DFT results

OH-covered SiO2 (101) surface (α-cristobalite model) with 4.9 (Si-O)3Si-OH groups per nm², etch step (*CH2)2(*O)SiF + H2O(g) → (*CH2)(*O)SiF(OH) + *CH3 (H2O breaking the Si-C back bond; CH2 in place of two of the site's O neighbours), simulation cell with a 1.63 nm² cross-section parallel to the surface
functional: transition-state theory on ωB97M-V//r2SCAN+rVV10 with a CCSD(T) cluster correction
remark: r2SCAN+rVV10 missed its lab check on barriers
log10(rate/s⁻¹) per free site, from the gas at 1 Torr and 25 °C: -28.6
log10(rate/s⁻¹) per free site, from the gas at 1 Torr and 250 °C: -15.6
log10(rate/s⁻¹) per free site, from the gas at 1 Torr and 600 °C: -8.6
log10 of the rate constant (s⁻¹) from the adsorbed state at 25 °C: -25.9
log10 of the rate constant (s⁻¹) from the adsorbed state at 250 °C: -9.6
log10 of the rate constant (s⁻¹) from the adsorbed state at 600 °C: -1.0